First-principles data

r2SCAN+rVV10 with HSE06 band edges run on P4/mmm TiAl(001) on top of F-43m GaSb(100) (remark: this method failed a lab check: a barrier's change between two metals on one substrate) finished: n-type SBH = 0.309 eV, p-type SBH = 0.305 eV
r2SCAN with HSE06 band edges run on AlSb(110) with a ZrSi2 overlayer (remark: this method failed a lab check: a barrier's change between two contacts on one III–V crystal; this method failed a lab check: a barrier's change between two nitrides or other such compounds on Si or Ge) finished: n-type SBH = 0.787 eV, p-type SBH = 0.784 eV
r2SCAN+rVV10 with HSE06 band edges run on Fm-3m Cu(110) on P42/ncm AuI(001), fit 2 (remark: this method failed a lab check: a barrier's change between two metals on one substrate) finished: n-type SBH = 1.13 eV, p-type SBH = 0.969 eV
r2SCAN+rVV10 with HSE06 band edges run on Fm-3m Au(110) on top of P-42_1m BaSe3(100), coincidence cell 3 (remark: this method failed a lab check: a barrier's change between two metals on one substrate) finished: n-type SBH = 0.499 eV, p-type SBH = 1.36 eV
r2SCAN+rVV10 with HSE06 band edges run on Im-3m Nb(100) on top of P2_1/c ZrO2(110), coincidence cell 3 (remark: this method failed a lab check: a barrier's change between two metals on one substrate) finished: n-type SBH = 0.975 eV, p-type SBH = 4.23 eV
r2SCAN+rVV10 with HSE06 band edges run on Pmmn Cu3Al(021) on top of P-3m1 CaZn2As2(0001), coincidence cell 2 (remark: this method failed a lab check: a barrier's change between two metals on one substrate) finished: n-type SBH = 0.904 eV, p-type SBH = 0.310 eV
r2SCAN+rVV10 with HSE06 band edges run on Fm-3m Pb(100) on top of Fm-3m SrSe(100) (remark: this method failed a lab check: a barrier's change between two metals on one substrate) finished: n-type SBH = 1.16 eV, p-type SBH = 1.78 eV
r2SCAN+rVV10 with HSE06 band edges run on Fm-3m Co2MnGe(110) on top of Fm-3m Rb2Se(110) (remark: this method failed a lab check: a barrier's change between two metals on one substrate) finished: n-type SBH = 0.162 eV, p-type SBH = 2.47 eV
r2SCAN+rVV10 with HSE06 band edges run on Fm-3m Au(111) on Pbam Bi2Al4O9(010) (remark: this method failed a lab check: a barrier's change between two metals on one substrate) finished: n-type SBH = 1.64 eV, p-type SBH = 2.22 eV
r2SCAN+rVV10 with HSE06 band edges run on ThO2(111)/Al3Sc(111) interface finished: n-type SBH = 1.68 eV
r2SCAN+rVV10 with HSE06 band edges run on Cmcm Y3Ge4(001) on top of P6_3/mmc MnTe(0001) (remark: this method failed a lab check: a barrier's change between two metals on one substrate) finished: n-type SBH = 0.208 eV, p-type SBH = 0.857 eV
r2SCAN+rVV10 with HSE06 band edges run on TiC(100)/monolayer BiOI junction (remark: this method failed a lab check: a barrier's change between two contacts, against spectra) finished: n-type SBH = -0.175 eV, p-type SBH = 2.23 eV
r2SCAN+rVV10 with HSE06 band edges run on P6_3/mmc Zr(0001) on top of I4/mcm KN3(101), coincidence cell 2 (remark: this method failed a lab check: a barrier's change between two metals on one substrate) finished: n-type SBH = 1.22 eV, p-type SBH = 4.30 eV
r2SCAN+rVV10 with HSE06 band edges run on Pm-3m MgAg(100) on Pa-3 SrN2O6(100) (remark: this method failed a lab check: a barrier's change between two metals on one substrate) finished: n-type SBH = 0.895 eV, p-type SBH = 4.89 eV
r2SCAN+rVV10 with HSE06 band edges run on P6_3/mmc Mg(0001) on top of P6_3mc PbI2(0001) [4H polytype] (remark: this method failed a lab check: a barrier's change between two metals on one substrate) finished: n-type SBH = -0.433 eV, p-type SBH = 2.63 eV
r2SCAN+rVV10 with HSE06 band edges run on P4/mmm CoPt(001) on top of Pnnm RuAs2(101) (remark: this method failed a lab check: a barrier's change between two metals on one substrate) finished: n-type SBH = 0.386 eV, p-type SBH = 0.612 eV